DFT results

one added water molecule (whole or as two hydroxyls) in amorphous In-Zn oxide (In:Zn = 1:1) (mean over sites beside voids, Fermi level at the conduction band minimum, against water vapour) was studied in HSE (remark: a learned potential made the glass; not checked against measurements, and a related check on crystals missed; without dispersion), where its formation energy (charge 0, as two hydroxyls) equals -0.89 eV and its formation energy (charge 0, as a whole molecule) equals -0.22 eV.
Within LAK + Boltzmann transport, fcc Ir(100) with a single Ta adatom per supercell (periodic surface cell of 118 Å²) (remark: the same calculation in r2SCAN missed its lab check) is found to have a diffuse scattering fraction 1 - p (0 for specular scattering) of 0.447, a (ρ − ρ_bulk)·d per surface of a thick film of 3.35 μΩ cm nm, a per-defect diffuse scattering cross section of 21.4 Å² and a surface-defect resistivity increase times thickness, referred to the clean surface, per 1 nm⁻² of defects of 1.60 μΩ cm nm.
Within ωB97M-V//ωB97X-D3(BJ), the reaction CH2FCF3(g) + e⁻ → CF3CH2⁺(g, rearranged) + F⁻(g) + e⁻ (parent molecule: 1,1,1,2-tetrafluoroethane) (remark: not checked against measurements) is found to have a 0 K thermochemical threshold energy of 10.25 eV.
N vacancy close to the GaN(0001)/Al2O3 interface (1.5 Å into the GaN from interface 1 (Ga-face (0001) GaN against Al2O3), site bonded to 4 Ga) was studied in HSE (remark: one site in one model; one charge is only metastable; the defect moves or rebonds away from this site; includes a wider rearrangement of the stack; this method missed its lab check; includes rebonding), where its ΔQ between the relaxed geometries of charge states +1 and -1 equals 18.0 amu^½ Å.
Within HSE, the V_{As}–Cu_{Ga} pair in GaAs (ground-state structure at each charge state q) is found to have a relaxation volume of the defect with charge +1, electron chemical potential at the VBM of 14.6 Å^3, a defect relaxation volume in charge state +1 at EF = E_CBM of 33.3 Å^3, a slope of defect formation energy vs. (001) biaxial tensile strain, charge state +1, Fermi level at VBM of -75 meV/%, a dE_f/dε for uniaxial stress ∥ [110] (ε > 0 in tension, q = +1, EF = E_VBM, min. over orientations) of -55 meV/% and a maximum strain derivative of the defect formation energy over orientations, uniaxial tension along [110], charge state +1, Fermi level at the VBM of -19 meV/%.
the F⁻ + GeFI2⁺ ion-pair channel of gas-phase GeF2I2 under electron impact was studied in PBE0-D3(BJ)//ωB97X-D3(BJ) (remark: not checked against measurements), where its 0 K thermochemical threshold energy equals 9.65 eV.
a freestanding polar orthorhombic (Pmn2_1) HfO2 (101) slab with 6 cation layers (indexed on a 3.4 × 5.1 × 3.8 Å cell, with 1 × (OH⁻ added on the positive face and H⁺ added on the negative face) per 26 Å² cell, faces named by its polarization as cut) was studied in r2SCAN+rVV10 (remark: not checked against measurements; the film left that phase as it relaxed, and what it became depends on the search), where its mean d(M–O_2c) at the P⁻ surface equals 2.00 Å, its avg. O Bader charge (bound to 2 cations, negative polar face) equals -1.25 e, its mean d(M–O_3c) at the P⁻ surface equals 2.16 Å, its avg. O Bader charge (bound to 3 cations, negative polar face) equals -1.36 e, its mean d(M–O_4c) at the P⁻ surface equals 2.16 Å and its avg. O Bader charge (bound to 4 cations, negative polar face) equals -1.29 e.
a free-standing (100) film of 6 cation layers cut from antipolar orthorhombic (Pbca) ZrO2 (indexed on a 10.1 × 5.3 × 5.1 Å cell, with 2 NH3 taken up on each face per 27 Å² cell) was studied in HSE06 on r2SCAN+rVV10 geometries (remark: not checked against measurements; the lowest empty level may be a vacuum state; sensitive to the arrangement of H; the k-mesh can miss a band edge), where its mean of the top- and bottom-surface EAs equals 0.58 eV and its theoretical bandgap (counting any surface states) equals 4.7 eV.